Relaxed structures from a DFT study of these cases:
- a regular Si-Si bond with added 2 H near the interface of SiO2 on Si0.75Ge0.25(001) strained to Si
- a regular Si-Si bond near the interface of SiO2 on Si0.75Ge0.25(001) strained to Si

They can include metastable forms and reference structures, such as a clean host or a free molecule. Learned potentials proposed many of the starting structures, and made any amorphous part.

A periodic cell (Ge20H8O69Si113), relaxed in r2SCAN:
210
Lattice="10.8886 0 0 0 10.8886 0 0.5327 0.1803 30.2467" pbc="T T T"
O 2.849 8.224 0.15
O 8.341 2.743 0.245
Si 4.411 4.106 0.597
Si 1.703 7.124 0.601
Si 3.968 9.344 0.63
Si 1.289 1.271 0.657
Si 7.274 1.581 0.74
Si 9.175 9.096 0.744
Si 7.468 7.393 0.759
Si 9.447 3.794 0.884
Si 2.848 5.43 1.83
Si 2.842 0.069 1.949
Si 5.604 8.23 1.942
Si 5.687 2.772 2.023
Si 8.322 5.547 1.98
Si 0.126 8.215 1.965
Si 8.325 10.87 2.07
Si 0.07 2.596 2.165
Si 4.221 6.804 3.249
Si 4.225 1.431 3.309
Si 1.517 4.092 3.288
Si 1.486 9.589 3.33
Si 6.987 4.173 3.379
Si 9.714 6.835 3.369
Si 6.877 9.59 3.389
Si 9.63 1.297 3.518
Si 2.89 8.213 4.637
Si 2.896 2.803 4.688
Ge 0.162 5.442 4.735
Ge 5.546 5.484 4.735
Si 8.321 8.233 4.693
Ge 5.53 0.063 4.768
Si 8.322 2.797 4.756
Ge 0.152 10.856 4.84
Ge 1.548 1.45 6.137
Si 4.196 4.126 6.142
Ge 1.544 6.882 6.105
Ge 6.959 6.893 6.119
Si 4.175 9.55 6.119
Ge 6.94 1.462 6.157
Si 9.669 4.115 6.153
Si 9.622 9.527 6.178
Si 2.888 0.051 7.519
Si 8.307 0.059 7.526
Si 0.14 2.787 7.522
Si 5.564 2.818 7.533
Si 2.878 5.505 7.518
Si 8.321 5.503 7.498
Si 0.132 8.213 7.511
Si 5.568 8.254 7.504
Si 1.494 9.594 8.848
Si 4.231 1.443 8.882
Si 9.654 1.445 8.883
Si 1.509 4.137 8.865
Si 6.96 4.161 8.868
Si 4.217 6.899 8.871
Si 9.652 6.879 8.867
Si 6.932 9.604 8.878
Si 2.882 2.807 10.234
Ge 11 5.488 10.236
Si 2.87 8.288 10.22
Si 8.315 8.27 10.226
Ge 5.596 0.096 10.299
Si 8.32 2.83 10.251
Ge 5.586 5.523 10.255
Ge 11.016 10.947 10.259
Si 4.214 4.144 11.629
Ge 1.51 6.9 11.596
Si 4.168 9.644 11.65
Si 9.635 9.602 11.65
Ge 1.536 1.45 11.666
Ge 7.003 1.504 11.735
Si 9.636 4.164 11.671
Ge 6.968 6.934 11.665
Si 11.073 2.865 13.007
Si 2.908 5.554 12.962
Si 10.967 8.21 12.964
Si 5.561 8.348 12.978
Si 2.874 0.098 13.114
Si 8.393 0.085 13.118
Si 5.527 2.842 13.077
Si 8.306 5.528 13.064
Si 1.565 4.225 14.336
Si 4.222 6.964 14.29
Si 1.462 9.5 14.311
Si 9.67 1.645 14.418
Si 6.837 4.262 14.404
Si 9.615 6.955 14.408
Si 6.893 9.682 14.377
Si 4.198 1.504 14.512
Si 8.208 2.896 15.707
Ge 11.06 5.58 15.714
Si 2.845 8.21 15.713
Si 8.123 8.242 15.696
O 10.707 1.125 15.826
Si 2.903 2.974 15.849
Ge 5.593 5.766 15.76
Ge 5.582 0.127 15.892
Si 0.339 10.353 16.126
Si 9.842 3.985 16.946
O 1.897 2.226 16.959
Si 7.293 1.269 17.148
Si 4.099 4.579 17.102
Si 1.765 6.636 17.112
Si 4.121 9.569 17.108
H 1.408 10.574 17.122
Si 11.189 2.144 17.198
Si 9.249 9.617 17.155
Ge 7.119 6.867 17.316
O 8.392 10.986 17.533
O 2.888 5.567 17.668
H 3.27 10.462 17.948
O 5.003 4.018 18.346
H 9.492 4.317 18.329
O 0.959 7.28 18.373
O 10.878 1.286 18.542
O 6.884 2.147 18.47
Si 5.587 8.387 18.468
O 9.665 8.823 18.534
Si 6.283 3.484 19.194
Si 10.537 7.645 19.249
O 6.12 9.717 19.351
O 7.426 4.609 19.45
O 9.633 6.323 19.505
O 4.866 7.424 19.612
Si 8.13 5.968 20.047
H 7.33 7.184 19.956
Si 10.828 1.316 20.175
O 0.682 2.673 20.608
O 5.733 3.041 20.632
O 9.29 1.304 20.705
O 11.086 8.227 20.654
Si 5.729 10.297 20.82
O 0.654 10.868 20.788
O 4.651 0.626 20.855
Si 4.758 7.526 21.226
O 3.194 2.762 21.282
Si 4.666 2.145 21.44
O 1.699 4.952 21.488
O 7.044 10.936 21.486
O 3.225 7.183 21.616
Si 10.943 9.557 21.554
Si 1.726 3.325 21.659
O 8.274 5.739 21.659
O 5.131 9.047 21.67
Si 8.573 0.35 21.816
O 9.371 9.832 21.836
O 5.747 6.489 21.979
Si 2.404 6.064 22.433
Si 7.053 5.867 22.709
O 5.16 2.214 22.985
O 0.771 9.277 22.975
O 1.241 2.857 23.127
O 6.748 4.374 23.228
O 8.648 1.061 23.261
O 3.479 5.231 23.317
O 1.352 6.759 23.441
H 1.566 3.297 23.92
O 7.472 6.848 23.931
Si 5.963 3.198 23.993
Si 0.616 8.065 24.047
O 9.952 7.702 24.288
Si 8.061 1.12 24.76
O 6.981 2.315 24.878
Si 3.78 5.024 24.878
O 4.933 3.913 25.01
Si 8.627 7.154 25.02
O 7.338 10.595 25.116
O 2.43 4.373 25.5
O 4.171 6.443 25.537
O 1.261 8.513 25.452
O 9.3 1.444 25.749
O 8.938 5.747 25.775
H 2.76 10.502 25.928
O 5.539 8.723 25.951
O 8.097 8.268 26.087
Si 6.978 9.445 26.2
O 0.737 2.643 26.435
Si 4.582 7.585 26.614
Si 2.104 9.35 26.556
Si 1.987 3.58 26.837
Si 10.132 2.194 26.904
O 3.243 8.331 27.148
O 9.365 3.57 27.317
Si 9.046 5.165 27.276
O 3.203 2.684 27.402
O 5.418 4.148 27.643
O 1.106 9.902 27.716
O 6.95 10.181 27.651
O 5.386 6.821 27.804
O 1.657 4.707 27.934
O 5.379 1.448 27.955
O 7.659 5.438 28.047
O 10.238 6.013 27.993
O 10.329 1.113 28.099
Si 4.607 2.849 28.182
Si 6.08 5.458 28.341
Si 6.179 0.249 28.704
Si 11.055 10.705 28.764
Si 0.632 5.536 28.854
O 9.96 9.689 29.401
O 1.444 6.769 29.505
O 5.134 10.22 29.536
H 7.715 7.357 29.57
O 7.252 0.968 29.671
O 4.382 3.167 29.765
H 2.32 2.403 29.906
O 5.829 5.354 29.946
O 10.969 4.515 29.961
O 1.017 0.3 30.051

A periodic cell (Ge20H8O69Si113, charge +4), relaxed in r2SCAN:
210
Lattice="10.8886 0 0 0 10.8886 0 0.5327 0.1803 30.2467" pbc="T T T"
O 2.814 8.223 0.139
O 8.343 2.728 0.232
Si 1.653 7.126 0.544
Si 4.396 4.123 0.604
Si 3.941 9.339 0.596
Si 1.287 1.285 0.668
Si 7.263 1.584 0.719
Si 7.445 7.386 0.716
Si 9.132 9.108 0.705
Si 9.459 3.806 0.792
Si 2.814 5.441 1.822
Si 2.842 0.069 1.945
Si 8.325 5.547 1.939
Si 0.094 8.228 1.943
Si 5.588 8.221 1.917
Si 5.69 2.786 2.029
Si 0.078 2.643 2.138
Si 8.307 10.867 2.07
Si 4.206 6.802 3.215
Si 4.228 1.425 3.291
Si 1.51 4.106 3.285
Si 9.705 6.829 3.341
Si 1.481 9.581 3.294
Si 7.008 4.173 3.353
Si 6.861 9.574 3.37
Si 9.631 1.315 3.461
Si 2.881 8.202 4.629
Si 2.89 2.795 4.675
Ge 0.149 5.442 4.733
Ge 5.545 5.48 4.709
Si 8.308 8.217 4.682
Ge 5.522 0.05 4.759
Si 8.326 2.786 4.751
Ge 0.141 10.858 4.803
Ge 1.539 1.431 6.104
Ge 6.945 1.437 6.133
Si 4.204 4.112 6.113
Si 9.675 4.092 6.144
Ge 1.544 6.865 6.091
Ge 6.954 6.869 6.104
Si 4.17 9.531 6.104
Si 9.627 9.518 6.141
Si 0.147 2.759 7.524
Si 5.568 2.795 7.51
Si 2.883 5.481 7.502
Si 8.315 5.469 7.486
Si 0.135 8.202 7.489
Si 5.558 8.223 7.496
Si 2.868 10.918 7.492
Si 8.308 10.92 7.508
Si 4.217 1.414 8.831
Si 9.662 6.848 8.825
Si 1.507 9.556 8.839
Si 9.66 1.4 8.866
Si 1.531 4.108 8.854
Si 6.963 4.12 8.858
Si 4.22 6.858 8.87
Si 6.946 9.555 8.853
Si 2.912 2.777 10.221
Si 8.334 2.792 10.235
Ge 11.023 5.485 10.202
Si 2.88 8.249 10.224
Si 8.309 8.186 10.202
Ge 5.572 10.941 10.226
Ge 11.002 10.878 10.247
Ge 5.585 5.472 10.258
Ge 1.537 1.408 11.596
Ge 6.956 1.442 11.641
Si 9.652 4.176 11.615
Ge 1.528 6.863 11.62
Si 9.618 9.494 11.624
Si 4.219 9.587 11.632
Si 4.229 4.106 11.659
Ge 6.978 6.861 11.683
Si 11.073 2.859 12.889
Si 2.921 5.51 13.005
Si 10.946 8.131 13.007
Si 5.583 8.264 13.01
Si 2.886 10.937 13.027
Si 8.285 10.869 12.969
Si 5.59 2.805 13.073
Si 8.324 5.461 13.097
Si 9.689 1.452 14.106
Si 1.567 4.125 14.316
Si 1.534 9.409 14.271
Si 4.229 1.444 14.406
Si 4.282 6.886 14.369
Si 6.92 9.584 14.428
Si 6.973 4.11 14.49
Si 9.686 6.775 14.517
Si 0.359 0.197 15.259
Si 8.371 2.601 15.696
Si 3.043 2.973 15.664
Si 2.813 8.121 15.737
Si 8.262 8.182 15.807
Ge 5.5 10.932 15.838
Ge 11.078 5.307 15.853
Ge 5.661 5.608 15.857
O 1.312 1.136 16.307
O 10.235 10.88 16.738
Si 7.134 1.183 17.123
Si 9.998 3.534 17.09
Si 4.049 4.479 17.133
Si 1.751 6.539 17.135
Si 3.916 9.648 17.098
Si 9.091 9.764 17.237
Si 11.062 1.483 17.439
Ge 6.884 7.12 17.494
O 2.917 5.535 17.697
H 3 10.545 17.856
O 7.963 10.761 17.884
O 6.71 2.048 18.428
O 4.875 3.926 18.418
O 1.049 7.275 18.437
H 9.603 3.887 18.466
Si 5.261 8.481 18.549
O 10.006 9.128 18.619
O 11.202 0.845 18.908
H 10.576 9.878 18.924
Si 6.23 3.427 19.139
O 7.452 4.507 19.125
H 6.776 10.25 19.054
O 9.521 6.48 19.174
Si 10.656 7.593 19.326
Si 7.93 6.041 19.423
O 6.008 9.819 19.515
O 4.663 7.58 19.755
Si 10.976 1.153 20.515
O 5.854 3.104 20.652
O 9.379 1.093 20.807
O 0.739 2.569 20.813
O 11.055 8.139 20.764
O 7.758 6.32 21.008
O 4.696 0.787 21.076
Si 5.648 10.404 21.122
O 0.766 10.724 21.173
O 3.276 2.948 21.27
Si 4.503 7.626 21.385
Si 4.735 2.359 21.545
O 1.587 4.945 21.619
O 7.107 10.795 21.597
O 2.984 7.249 21.743
Si 1.792 3.333 21.798
O 4.91 9.158 21.784
Si 10.988 9.391 21.832
Si 8.64 0.218 21.98
O 9.408 9.681 22.038
O 5.492 6.611 22.117
Si 6.987 6.088 22.445
Si 2.32 6.024 22.591
O 6.991 4.53 22.884
O 5.243 2.509 23.061
O 0.868 9.065 23.179
O 8.726 1.02 23.342
O 1.46 2.772 23.263
O 3.5 5.212 23.328
O 7.596 6.987 23.629
O 1.333 6.582 23.723
Si 6.224 3.508 23.903
H 1.858 3.154 24.056
Si 0.636 7.915 24.313
O 9.962 7.632 24.405
Si 8.081 1.219 24.818
O 7.22 2.586 24.764
O 5.348 4.396 24.921
Si 3.908 5.117 24.894
Si 8.525 7.192 24.953
O 7.168 10.799 25.136
O 2.733 4.186 25.509
O 4.005 6.587 25.541
O 8.643 5.783 25.747
O 1.227 8.395 25.709
O 9.318 1.399 25.825
O 7.977 8.381 25.906
O 5.445 8.815 25.91
H 2.685 10.463 25.897
Si 6.878 9.551 26.149
O 0.748 2.701 26.373
Si 4.544 7.665 26.636
Si 2.099 9.37 26.68
Si 2.027 3.574 26.833
Si 10.165 2.244 26.91
O 9.351 3.611 27.232
Si 8.951 5.184 27.227
O 3.276 8.422 27.3
O 3.11 2.628 27.561
O 5.28 4.169 27.645
O 6.922 10.188 27.639
O 5.419 6.84 27.726
O 1.636 4.813 27.782
O 1.136 9.995 27.818
O 5.376 1.47 27.948
O 10.178 6.053 27.87
O 7.607 5.356 28.098
O 10.392 1.231 28.158
Si 4.561 2.834 28.234
Si 6.019 5.457 28.32
Si 6.156 0.258 28.693
Si 0.579 5.573 28.733
Si 11.034 10.78 28.819
O 9.903 9.751 29.38
O 1.376 6.783 29.46
H 7.687 7.338 29.531
O 5.104 10.229 29.517
O 7.232 0.959 29.672
O 4.402 3.126 29.828
O 10.918 4.509 29.814
H 2.309 2.363 29.868
O 5.741 5.395 29.926
O 0.926 0.31 30.174

A periodic cell (Ge20H8O69Si113, charge +4), relaxed in r2SCAN:
210
Lattice="10.8886 0 0 0 10.8886 0 0.5327 0.1803 30.2467" pbc="T T T"
O 2.811 8.229 0.133
O 8.341 2.728 0.234
Si 1.652 7.132 0.54
Si 4.399 4.128 0.599
Si 3.945 9.344 0.579
Si 1.278 1.297 0.664
Si 7.261 1.583 0.715
Si 7.441 7.388 0.715
Si 9.132 9.11 0.7
Si 9.454 3.807 0.795
Si 2.811 5.444 1.821
Si 2.836 0.071 1.934
Si 8.317 5.549 1.942
Si 0.089 8.229 1.944
Si 5.582 8.225 1.914
Si 5.685 2.786 2.029
Si 0.071 2.646 2.146
Si 8.303 10.866 2.071
Si 4.198 6.806 3.216
Si 4.217 1.427 3.288
Si 1.503 4.112 3.287
Si 9.696 6.832 3.343
Si 1.476 9.585 3.291
Si 6.998 4.174 3.355
Si 6.853 9.577 3.37
Si 9.622 1.317 3.465
Si 2.87 8.204 4.633
Si 2.879 2.796 4.678
Ge 0.138 5.444 4.738
Ge 5.533 5.481 4.714
Si 8.296 8.218 4.687
Ge 5.509 0.051 4.76
Si 8.313 2.786 4.758
Ge 0.131 10.855 4.808
Ge 1.524 1.433 6.107
Ge 6.928 1.438 6.139
Si 4.189 4.113 6.119
Si 9.661 4.094 6.15
Ge 1.529 6.868 6.096
Ge 6.941 6.871 6.109
Si 4.156 9.534 6.108
Si 9.611 9.518 6.15
Si 5.55 2.794 7.52
Si 11.018 2.758 7.53
Si 2.865 5.481 7.512
Si 8.298 5.469 7.494
Si 5.54 8.224 7.503
Si 11.005 8.198 7.5
Si 2.849 10.918 7.498
Si 8.287 10.92 7.518
Si 4.193 1.415 8.84
Si 9.644 6.841 8.84
Si 1.485 9.558 8.846
Si 9.638 1.403 8.875
Si 1.511 4.106 8.864
Si 6.942 4.124 8.867
Si 4.2 6.861 8.879
Si 6.922 9.556 8.865
Si 2.888 2.775 10.236
Si 8.31 2.796 10.246
Ge 11.001 5.47 10.223
Si 8.285 8.183 10.212
Si 2.855 8.251 10.232
Ge 5.539 10.941 10.241
Ge 5.56 5.471 10.271
Ge 10.978 10.878 10.256
Ge 1.507 1.407 11.611
Ge 6.923 1.452 11.645
Si 9.627 4.163 11.647
Ge 1.509 6.857 11.626
Si 9.592 9.495 11.633
Si 4.202 4.106 11.675
Ge 6.953 6.86 11.694
Si 4.181 9.589 11.652
Si 11.045 2.837 12.929
Si 2.892 5.506 13.025
Si 10.918 8.116 13.004
Si 5.552 8.262 13.018
Si 8.237 10.868 12.965
Si 5.563 2.805 13.093
Si 8.298 5.464 13.118
Si 2.845 10.944 13.056
Si 9.642 1.416 14.134
Si 1.535 4.122 14.342
Si 1.498 9.38 14.281
Si 4.186 1.464 14.43
Si 4.267 6.878 14.38
Si 6.888 9.586 14.429
Si 6.94 4.12 14.515
Si 9.649 6.797 14.531
Si 0.276 0.122 15.288
Si 8.353 2.6 15.715
Si 3.02 3.003 15.703
Si 2.79 8.107 15.739
Si 8.266 8.253 15.813
Ge 5.444 10.915 15.839
Ge 11.05 5.328 15.866
Ge 5.67 5.651 15.894
O 1.276 1.095 16.26
O 10.21 10.909 16.9
Si 7.053 1.216 17.1
Si 9.962 3.559 17.125
Si 4.032 4.527 17.149
Si 3.908 9.597 17.124
Si 1.713 6.563 17.159
Si 11.059 1.525 17.375
Si 9.145 9.686 17.391
Ge 6.911 7.151 17.496
O 2.883 5.56 17.716
H 2.97 10.505 17.87
O 7.909 10.746 17.97
O 6.659 2.069 18.412
O 4.842 3.956 18.436
O 0.995 7.336 18.405
H 9.598 3.839 18.524
Si 5.319 8.528 18.602
O 9.803 8.98 18.679
H 7.211 10.362 18.657
H 1.387 0.273 18.866
O 0.697 0.969 18.915
Si 6.207 3.457 19.135
O 7.444 4.51 19.086
O 9.567 6.368 19.214
Si 10.572 7.64 19.291
Si 7.965 6.03 19.414
O 6.045 9.832 19.426
O 4.713 7.553 19.757
Si 11.045 1.164 20.609
O 9.445 1.077 20.7
O 5.861 3.136 20.652
O 11.065 8.083 20.758
O 0.74 2.592 20.909
O 4.726 0.791 20.976
O 7.738 6.308 20.992
Si 5.695 10.401 20.965
O 0.828 10.694 21.132
O 3.287 2.922 21.266
Si 4.55 7.661 21.384
Si 4.757 2.333 21.516
O 7.131 10.854 21.498
O 1.638 4.971 21.622
O 4.968 9.196 21.741
Si 1.844 3.372 21.845
O 3.027 7.292 21.754
Si 10.996 9.346 21.776
Si 8.653 0.22 21.893
O 9.428 9.695 21.968
O 5.508 6.647 22.161
Si 6.997 6.091 22.442
Si 2.365 6.062 22.588
O 6.985 4.532 22.877
O 5.261 2.475 23.035
O 0.853 9.08 23.152
O 8.763 1.033 23.253
O 1.524 2.823 23.314
O 3.528 5.22 23.327
O 7.646 6.976 23.618
O 1.379 6.612 23.727
Si 6.232 3.485 23.877
H 1.919 3.219 24.102
Si 0.663 7.94 24.301
O 9.999 7.622 24.43
Si 8.13 1.211 24.745
O 7.25 2.565 24.717
O 5.352 4.345 24.917
Si 3.939 5.114 24.89
Si 8.554 7.181 24.951
O 7.24 10.779 25.087
O 2.745 4.21 25.516
O 4.061 6.581 25.537
O 9.374 1.408 25.743
O 8.651 5.77 25.745
O 1.266 8.45 25.681
O 8.001 8.368 25.907
O 5.476 8.827 25.896
H 2.732 10.507 25.944
Si 6.915 9.556 26.121
O 0.768 2.712 26.371
Si 4.582 7.673 26.625
Si 2.135 9.389 26.683
Si 2.044 3.583 26.835
Si 10.181 2.236 26.871
O 9.352 3.589 27.214
Si 8.96 5.165 27.219
O 3.306 8.421 27.286
O 3.126 2.629 27.553
O 5.286 4.182 27.645
O 6.943 10.214 27.606
O 5.455 6.855 27.727
O 1.656 4.809 27.804
O 1.164 9.98 27.836
O 5.391 1.479 27.946
O 10.189 6.032 27.861
O 10.386 1.202 28.107
O 7.624 5.34 28.105
Si 4.573 2.841 28.229
Si 6.036 5.464 28.319
Si 6.171 0.259 28.676
Si 0.585 5.568 28.737
Si 11.037 10.776 28.804
O 9.909 9.747 29.375
O 1.37 6.787 29.462
H 7.685 7.34 29.529
O 5.121 10.219 29.497
O 7.24 0.951 29.67
O 4.407 3.132 29.824
O 10.92 4.511 29.824
H 2.309 2.384 29.875
O 5.748 5.402 29.927
O 0.907 0.338 30.162

A periodic cell (Ge20H8O69Si113, charge +4), relaxed in r2SCAN:
210
Lattice="10.8886 0 0 0 10.8886 0 0.5327 0.1803 30.2467" pbc="T T T"
O 8.343 2.716 0.249
O 2.816 8.217 0.153
Si 1.657 7.117 0.543
Si 1.279 1.276 0.644
Si 4.408 4.125 0.568
Si 3.946 9.336 0.587
Si 7.258 1.569 0.707
Si 7.444 7.374 0.713
Si 9.132 9.107 0.693
Si 9.46 3.794 0.8
Si 2.829 5.433 1.833
Si 2.833 0.064 1.945
Si 5.591 8.214 1.925
Si 5.681 2.781 2.027
Si 8.321 5.539 1.955
Si 0.091 8.226 1.952
Si 0.083 2.624 2.149
Si 8.307 10.857 2.085
Si 4.208 6.799 3.225
Si 4.222 1.421 3.292
Si 1.514 4.094 3.289
Si 9.703 6.825 3.35
Si 1.481 9.578 3.298
Si 6.998 4.163 3.356
Si 6.862 9.564 3.382
Si 9.628 1.31 3.472
Si 2.888 2.783 4.705
Ge 0.154 5.436 4.748
Ge 5.546 5.48 4.738
Si 2.879 8.199 4.657
Si 8.308 8.207 4.714
Ge 5.521 0.049 4.775
Si 8.319 2.783 4.778
Ge 0.141 10.848 4.833
Ge 1.531 1.426 6.137
Si 4.204 4.108 6.134
Ge 1.542 6.857 6.112
Ge 6.955 6.862 6.137
Si 4.172 9.532 6.123
Ge 6.941 1.429 6.155
Si 9.675 4.093 6.161
Si 9.629 9.504 6.17
Si 5.564 2.789 7.548
Si 2.882 5.48 7.542
Si 8.321 5.459 7.533
Si 0.132 8.178 7.539
Si 5.558 8.227 7.534
Si 2.863 10.903 7.538
Si 8.317 10.919 7.542
Si 0.143 2.768 7.566
Si 4.202 1.418 8.867
Si 9.659 1.407 8.908
Si 1.523 4.124 8.902
Si 6.963 4.11 8.896
Si 9.664 6.824 8.891
Si 4.215 6.862 8.902
Si 1.495 9.543 8.881
Si 6.953 9.563 8.88
Si 8.312 8.195 10.245
Ge 5.578 0.063 10.255
Si 2.895 2.785 10.271
Si 8.324 2.782 10.299
Ge 5.587 5.474 10.292
Ge 11.02 5.461 10.319
Si 2.863 8.231 10.283
Ge 11.011 10.892 10.296
Si 4.226 9.59 11.636
Ge 1.545 1.413 11.664
Ge 6.931 1.451 11.709
Si 4.228 4.112 11.691
Si 9.656 4.1 11.729
Ge 1.52 6.875 11.727
Ge 6.987 6.856 11.704
Si 9.619 9.516 11.662
Si 2.976 0.099 13.049
Si 5.554 8.246 13.007
Si 8.237 10.838 13.016
Si 11.038 2.728 13.066
Si 5.588 2.845 13.14
Si 2.907 5.463 13.079
Si 8.345 5.485 13.13
Si 10.973 8.236 13.097
Si 9.569 1.331 14.313
Si 1.571 9.611 14.304
Si 1.543 4.079 14.407
Si 4.246 6.908 14.387
Si 6.864 9.545 14.438
Si 4.26 1.473 14.514
Si 6.961 4.196 14.533
Si 9.671 6.853 14.53
Si 0.313 0.239 15.557
Si 2.806 8.202 15.727
Si 8.327 2.702 15.754
Ge 11.072 5.412 15.837
Si 8.175 8.165 15.819
Si 3.032 2.962 15.891
Ge 5.675 5.727 15.895
Ge 5.562 10.925 15.905
H 0.443 9.169 16.92
O 10.73 9.942 16.875
Si 10.03 3.65 17.044
Si 1.728 6.626 17.137
Si 3.965 9.627 17.13
Si 7.245 1.179 17.16
Si 0.692 1.912 17.167
O 2.267 2.268 17.232
Si 4.095 4.612 17.159
Si 9.088 9.528 17.388
Ge 6.878 7.117 17.547
O 8.407 10.966 17.648
O 2.901 5.628 17.715
H 2.988 10.553 17.784
O 0.882 7.426 18.308
O 4.91 3.959 18.401
O 6.695 1.977 18.457
H 9.726 3.881 18.468
H 0.352 10.951 18.477
O 11.201 1.016 18.673
Si 5.325 8.561 18.664
O 9.547 8.818 18.767
Si 6.232 3.376 19.136
O 7.488 4.411 19.101
O 9.581 6.231 19.259
Si 10.486 7.572 19.307
Si 7.965 5.936 19.419
O 5.955 9.846 19.475
O 4.715 7.529 19.775
Si 10.924 1.208 20.405
O 5.823 3.097 20.645
O 9.35 1.182 20.727
O 0.745 2.599 20.655
O 11.026 8.053 20.741
O 0.7 10.704 20.884
O 4.633 0.774 21.02
O 7.682 6.274 20.975
Si 5.638 10.403 20.984
O 3.25 2.965 21.238
Si 4.531 7.661 21.397
Si 4.695 2.322 21.506
O 1.564 4.981 21.544
O 7.045 10.906 21.569
Si 1.759 3.368 21.699
O 2.995 7.284 21.716
Si 10.932 9.399 21.656
O 4.938 9.184 21.792
Si 8.588 0.261 21.877
O 9.365 9.73 21.879
O 5.471 6.638 22.201
Si 6.964 6.076 22.434
Si 2.284 6.071 22.522
O 6.954 4.517 22.875
O 5.181 2.491 23.033
O 0.812 9.182 23.037
O 1.332 2.788 23.137
O 8.74 1.008 23.281
O 3.416 5.223 23.303
O 1.277 6.673 23.621
O 7.659 6.954 23.594
H 1.722 3.133 23.948
Si 6.171 3.482 23.861
Si 0.635 8.043 24.188
O 9.969 7.774 24.414
Si 8.073 1.21 24.743
O 7.178 2.556 24.714
Si 3.868 5.12 24.847
O 5.293 4.37 24.886
Si 8.559 7.214 24.916
O 7.185 10.78 25.106
O 2.696 4.204 25.497
O 3.993 6.582 25.514
O 1.308 8.547 25.545
O 8.739 5.807 25.714
O 9.296 1.423 25.775
O 7.937 8.345 25.901
O 5.418 8.829 25.902
H 2.766 10.576 25.998
Si 6.866 9.543 26.114
O 0.738 2.686 26.359
Si 4.516 7.666 26.602
Si 2.119 9.425 26.635
Si 2.014 3.568 26.809
Si 10.142 2.245 26.869
O 9.355 3.622 27.226
Si 8.966 5.2 27.195
O 3.243 8.418 27.27
O 3.104 2.626 27.541
O 5.285 4.161 27.626
O 6.915 10.184 27.615
O 5.379 6.843 27.715
O 1.622 4.784 27.795
O 1.098 9.973 27.776
O 5.37 1.466 27.95
O 10.171 6.053 27.907
O 7.598 5.388 28.033
O 10.355 1.221 28.122
Si 4.555 2.834 28.207
Si 6.013 5.465 28.276
Si 6.158 0.247 28.669
Si 0.578 5.557 28.739
Si 11.017 10.78 28.774
O 9.895 9.755 29.379
O 1.385 6.763 29.472
H 7.687 7.316 29.53
O 5.112 10.221 29.516
O 7.232 0.943 29.668
O 4.395 3.133 29.808
O 10.928 4.505 29.843
H 2.317 2.382 29.878
O 5.759 5.39 29.898
O 0.927 0.318 30.125
